U2Co3Si5 (Ibam): theory against experiment

Band gap. Calculations give 0.00 eV with DFT (r2SCAN). Experiment gives 0 eV (a metal, no gap).

Density. Calculations give 8.91 g/cm³ with DFT (r2SCAN). In the lab it is 8.79 g/cm³ (X-ray density, X-ray diffraction).